formula, symmetry, case, theory, remark, substitution energy [eV]
Pt₂AuCu₅, I4/mmm, "Co_Cu center (next to 8 Cu and 4 Pt), 1 in 20", GGA-PBEsol, -, 0.86
Ag₂Cr₂O₇, P1̄, "Mg_Ag center (5-fold site), 1 in 8", WC, doubtful: it includes the strain energy of another functional's geometry, -4.24
ordered MoS₀.₇₅Se₀.₂₅Te, P3m1, "Cl_Te center (site 1 of 4), 1 in 12", r2SCAN+rVV10, -, -0.52
Mg₂C₃, C2/m, "B_C center (5-fold site), 1 in 36", PET-OMAD-S+D3(BJ) (machine-learned potential), -, 1.07
Ag₅In, R32, "Cd_In center, 1 in 4", r2SCAN+D4+SOC, doubtful: it includes the strain energy of another functional's geometry, 0.04
orthorhombic RuB₂, -, "Sb_Ru center, 1 in 8", r2SCAN meta-GGA, -, 6.81
chalcopyrite BeGeAs₂, -, "Te_As center, 1 in 20", PET-MAD-S 1.6 (machine-learned potential), -, 0.60
tetragonal SrHfO₃, -, "Zr_Sr center, 1 in 8", r2SCAN meta-GGA, -, 4.43
CrSbSe₃, Pnma, "Hg_Sb center, 1 in 8", r2SCAN+rVV10, -, 1.31
Mg₂Sc₂Au₃Zn, P4̄m2, "Pb_Mg center, 1 in 8", r2SCAN+SOC, doubtful: it includes the strain energy of another functional's geometry, 1.01
Ba₂ZrFeO₆, Fm3̄m, "La_Ba center, 1 in 6", vdW-DF-C09, doubtful: it includes the strain energy of another functional's geometry, -1.61
Ti3CN2, P21/m, "Cl substituting for C, 1 in 4", r2SCAN+D3(BJ)-ATM+SOC, -, 1.99
Co₂Sn₁₃, P1̄, "Pb_Sn center (site 1 of 7), 1 in 26", HSE06 hybrid DFT, -, 0.25
Sc₃Ru₂Ni, P4/mmm, "Zn_Ni center, 1 in 4", DFT-LDA, doubtful: it includes the strain energy of another functional's geometry, 0.34
Ta₄Mo₅, I4/mmm, "Hf_Ta center, 1 in 12", HSE06 hybrid DFT, -, 0.74
PtSi4P4, P1, "Ge substituting for Si (site 4 of 4), 1 in 16", r2SCAN+SOC, doubtful: it includes the strain energy of another functional's geometry, 0.40